Within DFT-HSE06, the (101) surface of Pd4 V1 W1 (space group P4/mmm) (thickness t = 10.6 Å) is found to have a magnetic moment of 0.42 μB/atom. The (110) surface of Mo3 Nb5 (space group P4/mmm) (thickness t = 11.3 Å) was studied in DFT-r2SCAN, where its work function φ equals 4.52 eV. Within MS0, the (10-10) surface of LaNiAl4Ge2 (space group R-3m) (5.9 Å film) is found to have a density of electronic states g(E) within roughly 0.2 eV on either side of the Fermi level of 0.474 states/eV per atom. Within r²SCAN+SOC, Ca1 Ru4 Sn6 (space group I-42m) is found to have a density of electronic states g(E) within roughly 0.4 eV on either side of the Fermi level of 0.634 states/eV per atom. Mg substituting for Pt in Pt2Al3 (space group P-3m1) (1 in 18) was studied in DFT-r2SCAN, where its lattice parameter a equals 4.239 angstrom, its c equals 5.180 angstrom, its mean dopant-site bond length (CN = 11) equals 2.779 angstrom and its lattice volume change on a per-atom basis equals 1.162 %. Al1 Li2 Pd6 Pt3 (space group C2/m) was studied in DFT-HSE06, where its atomic volume equals 14.4 Å³/atom. Within DFT-r2SCAN, the point defect Mo_Ru in Ir1 Ru1 Si2 Sr1 (space group I-4m2) (1 out of 5) is found to have a density of electronic states g(E) within roughly 0.4 eV on either side of the Fermi level of 0.405 states/eV per atom. Al4 Mg5 Zn4 (space group I4/m) was studied in DFT-r2SCAN, where its lattice parameter a equals 10.79 angstrom, its c equals 4.037 angstrom, its D_calc equals 3.470 g/cc, its average distance from each atom to its closest neighbor equals 2.666 angstrom and its shortest interatomic contact equals 2.584 angstrom. A neutral N interstitial in Sr2Cu4GeAs3 (space group P-4m2) (30-atom cell) was studied in MS-B86bl, where its density of electronic states g(E) within roughly 0.4 eV on either side of the Fermi level equals 0.303 states/eV per atom. Within DFT-r2SCAN, Co1 Ge8 Ni1 Pd2 (space group C2) is found to have a Co–neighbour distance averaged over the 9 closest atoms of 2.516 angstrom and a Pd–neighbour distance averaged over the 9 closest atoms of 2.599 angstrom. The (101) surface of As5 Cu4 U2 (space group I4/mmm) (thickness t = 11.7 Å) was studied in DFT (LDA), where its work function φ equals 4.46 eV. Within DFT-PBEsol, Al5 Hf1 Rh2 (space group I4/mmm) is found to have a K0 of 135 GPa.